Ni2PtCo3Mn2 (Pmm2) by DFT (PBEsol) -> computed band gap 0.0 eV
Fe7Ni (Pmmm), -1% biaxial strain in the (100) plane by DFT (PBEsol) -> density of states within about 0.2 eV of the Fermi level 1.215 states/eV per atom, spin polarisation near the Fermi level -8.83 %, largest spin moment on one atom 2.528 μB, energy relative to the unstrained cell 1.432 meV/atom, mean in-plane stress, positive in tension -1.722 GPa